Calculated properties

At the rVV10 level, CCl3F3Ge in C2/m (+1% uniaxial strain along [100]) shows a strain energy per atom of 0.098 meV per atom and a uniaxial stress (tension positive) of 0.159 GPa.